Computed values

CrOF$_3$ (P4$_1$, #76), neutral oxygen-site vacancy (VO), 40-atom supercell, referenced to the pure elements | HSE06 | E$_f$ -0.03 eV